First-principles data

DFT (r2SCAN) gives Ca2Pd2NH [Pmmm] a formation energy of -0.65 eV/atom. DFT (PBEsol) predicts that Ca2Pd3Sb [R-3m] has a formation energy of -0.80 eV/atom. hybrid DFT (HSE06) gives BaSr4CaO6 [C2/m] a theoretical least direct gap of 4.43 eV, a density of 5.02 g/cm³ and an energy above competing phases of 33 meV/atom. r2SCAN, of the electrons alone, at long wavelengths gives NaBiF6 [R-3] a birefringence of 0.016 and a refractive index of 1.468. r2SCAN+rVV10 predicts that PbGaI5 [I-4] has an energy above competing phases of 39 meV/atom. DFT-LDA gives Dy3BiGe3S12 [R3c] (compare: mixture) (remark: 4f levels left out) a volume in LDA of 20.46 Å³ per atom and a formation energy in LDA of -1.070 eV per atom. r2SCAN, from the optical spectrum gives C14 MgZn2 a plasma energy of the free electrons of 5.34 eV. hybrid DFT (HSE06) gives LiBH4 [P212121] a theoretical band gap of 7.52 eV. hybrid DFT (HSE06) predicts that ScOCl [R-3m] has a theoretical least direct gap of 5.99 eV. DFT (r2SCAN) gives NbNi6Al [P63/mmc] a volume of 11.5 Å³/atom. r2SCAN+D4 predicts that HfSbTe [Immm] (wavelength: 633, thickness: 10) has a chroma C* of 4, a share of sunlight that a flat surface absorbs of 52 %, a share of daylight that a film 10 nm thick passes of 28 % and a width of the hyperbolic range of photon energy of 0.00 eV. PBEsol with the coupling to phonons gives YCu3Ga2 [Cmmm] a Sommerfeld coefficient γ of 6.87 mJ/(mol K²). r2SCAN+rVV10 predicts that Sr3H3I2Br [Pmm2] has a density of 4.56 g/cm³ and a cohesive energy of 3.38 eV/atom. DFT (r2SCAN) predicts that Re4Tc [P63/mmc] has a volume of 14.6 Å³/atom. hybrid DFT (HSE06) predicts that Mn2SbI [R-3m] has a theoretical band gap of 0.93 eV. RPBE against the same mixture predicts that CaPd2As2 [I4/mmm] (compare: mixture) has an energy in RPBE above the mixture of its competing phases of 8 meV per atom. DFT (r2SCAN) gives Y2Mo3Si4 [P21/c] a net magnetic moment of 0.00 μB/atom. hybrid DFT (HSE06) gives HfS2 [R-3m] a theoretical band gap of 1.88 eV. Measurements on HfS2 (P-3m1) find a band gap of 1.96 eV. DD-r2SCANH with spin-orbit coupling predicts that CsBiO2 [C2/c] has an excess of the least direct gap over the band gap by DD-r2SCANH of 0.00 eV. r2SCAN+rVV10 predicts that Li2Y2S3 [R-3m] has a density of 3.69 g/cm³, an energy above competing phases of 21 meV/atom, a cohesive energy of 4.97 eV/atom and a states at Fermi level of 0.24 per eV per atom. DFT (r2SCAN) predicts that Ca2Pt7AlP3 [I-4m2] has a phonon-limited resistivity at 300 K along the best direction of 61.29 μΩ cm. DFT (r2SCAN) predicts that RbVB2O6 [Cc] (remark: without LO-TO splitting) has a highest zone-center phonon frequency of 1442 cm-1. DFT (r2SCAN) predicts that Th2Te [P63/mmc] has a net magnetic moment of 0.00 μB/atom. DFT (r2SCAN) gives MgMoZn8 [P-3m1] a net magnetic moment of 0.00 μB/atom. r2SCAN+rVV10 predicts that Ba2AgO [Cmme] has a formation energy of -1.41 eV/atom. r2SCAN+rVV10 gives KAg3Se2 [C2/m] a density-of-states mass of the electrons of 0.15 mₑ, an electron mass in the lightest direction of 0.13 mₑ, an electron mass in the heaviest direction of 0.21 mₑ, an electrons' distance to the next band at their edge of 1.36 eV, a density-of-states mass of the holes of 2.03 mₑ and a hole mass in the lightest direction of 0.29 mₑ. DFT (r2SCAN) gives BaAuGe [Fmm2] a phonon-limited resistivity at 300 K of 114.4 μΩ cm. DFT (PBEsol) gives KCa2Cu2 [P-6m2] a net magnetic moment of 0.00 μB/atom. r2SCAN+rVV10 gives Ag3TeBr [R3] a density of 7.13 g/cm³, an energy above competing phases of 34 meV/atom and a cohesive energy of 2.90 eV/atom. r2SCAN+rVV10 gives BaAgAuSe2 [I-4m2] a net magnetic moment of 0.00 μB/atom. DFT (r2SCAN) predicts that Cs3AuPb4 [Pmmn] has a volume of 45.7 Å³/atom. DFT (PBE) gives Li2BeB [P-3m1] a density of 1.05 g/cm³, an energy above competing phases of 192 meV/atom, a cohesive energy of 3.20 eV/atom and a states at Fermi level of 0.25 per eV per atom.